Simulation summary

Crystal  System  Functional  Remark  Thermodynamic energy threshold E$_{thr}$ at 0 K [eV]
gas-phase dissociative ionization e⁻ + InH(NMe2) → In(NMe2)⁺ + H + 2 e⁻  -  ωB97M-V//ωB97X-D3(BJ)  not checked against measurements  7.96
dissociative attachment process e + FeCl(CO)$_{3}$ → Cl + Fe(CO)$_{3}$⁻ in the gas phase  -  PBE0-D3(BJ)//ωB97X-D3(BJ)  not checked against measurements; a ground state's spin is unsure  1.89
the gas-phase dissociative electron attachment e⁻ + AsH2(NEt2) → AsH2⁻ + NEt2  -  CCSD(T)//ωB97X-D3(BJ)  not checked against measurements  1.02
gas-phase dissociative electron attachment e⁻ + Ge(OMe) → Ge⁻ + OCH3  -  r2SCAN-D4//ωB97X-D3(BJ)  not checked against measurements  2.16
gas-phase ion-pair formation e⁻ + ZrF4(NCMe) → ZrF3(NCMe)⁺ + F⁻ + e⁻  NCMe: acetonitrile  B2GP-PLYP-D3(BJ)//ωB97X-D3(BJ)  not checked against measurements  8.93
SnH$_{3}$ + Cl⁺ + 2e⁻ channel in the electron ionization of gas-phase SnH$_{3}$Cl  -  B2GP-PLYP-D3(BJ)//ωB97X-D3(BJ)  not checked against measurements  16.81
H⁻ formation via the gas-phase ion-pair process CoH + e → H⁻ + Co⁺ + e  -  B2GP-PLYP-D3(BJ)//ωB97X-D3(BJ)  not checked against measurements; spin-contaminated; an electronic state is unsure  8.75
gas-phase dissociative electron attachment e⁻ + GaMe2(Me-amd) → GaMe(Me-amd) + CH3⁻  Me-amd: N,N'-dimethylacetamidinato  B2GP-PLYP-D3(BJ)//ωB97X-D3(BJ)  not checked against measurements  3.33
dissociative electron attachment to gas-phase Co(O)H yielding H⁻ and CoO  -  ωB97M-V//ωB97X-D3(BJ)  not checked against measurements; the double hybrid and the other functionals disagree  1.66
dissociative electron attachment to gas-phase ZrClBr yielding Cl⁻ and ZrBr  -  PBE0-D3(BJ)//ωB97X-D3(BJ)  not checked against measurements; a ground state's spin is unsure  1.73
gas-phase dissociative ionization e⁻ + MoCp2(OH) → MoCp(OH)⁺ + Cp + 2 e⁻  -  r2SCAN-D4//ωB97X-D3(BJ)  not checked against measurements  9.14
the gas-phase dissociative ionization e⁻ + BCl3(SMe2) → BCl3⁺ + Me2S + 2 e⁻  -  CCSD(T)//ωB97X-D3(BJ)  not checked against measurements  12.20
the gas-phase dissociative ionization e⁻ + OsMe2 → OsMe⁺ + CH3 + 2 e⁻  -  ωB97M-V//ωB97X-D3(BJ)  not checked against measurements  10.53
gas-phase dissociative ionization e⁻ + InMe(CF3) → InMe + CF3⁺ + 2 e⁻  -  B2GP-PLYP-D3(BJ)//ωB97X-D3(BJ)  not checked against measurements  10.17
dissociative attachment process e + PdI$_{2}$ → I + PdI⁻ in the gas phase  -  r2SCAN-D4//ωB97X-D3(BJ)  not checked against measurements  -0.34
gas-phase dissociative ionization e⁻ + AlEt2Cl → AlEt2⁺ + Cl + 2 e⁻  -  r2SCAN-D4//ωB97X-D3(BJ)  not checked against measurements  11.35
InF + H⁺ + 2e⁻ channel in the electron ionization of gas-phase InHF  -  B2GP-PLYP-D3(BJ)//ωB97X-D3(BJ)  not checked against measurements  14.14
gas-phase dissociative electron attachment e⁻ + SiCpH2 → SiCpH + H⁻  -  CCSD(T)//ωB97X-D3(BJ)  not checked against measurements  1.49
gas-phase ion-pair formation e⁻ + SiMe2I → SiMeI⁺ + CH3⁻ + e⁻  -  ωB97M-V//ωB97X-D3(BJ)  not checked against measurements  10.57
dissociative attachment process e + TeHBr → H + TeBr⁻ in the gas phase  -  r2SCAN-D4//ωB97X-D3(BJ)  not checked against measurements  0.23
AsCl + O⁺ + 2e⁻ channel in the electron ionization of gas-phase AsOCl  -  PBE0-D3(BJ)//ωB97X-D3(BJ)  not checked against measurements  18.81
gas-phase electron-impact dissociative ionization OsCl + e⁻ → Cl⁺ + Os + 2e⁻  -  B2GP-PLYP-D3(BJ)//ωB97X-D3(BJ)  not checked against measurements; includes a large, rough spin-orbit shift  16.42
dissociative attachment process e + MnCl(CO)4 → Cl⁻ + Mn(CO)4 in the gas phase  -  ωB97M-V//ωB97X-D3(BJ)  not checked against measurements; a ground state's spin is unsure  0.45
the gas-phase ion-pair formation e⁻ + i-C4H10 → iPr⁺ + CH3⁻ + e⁻  parent molecule: isobutane  CCSD(T)//ωB97X-D3(BJ)  not checked against measurements  11.07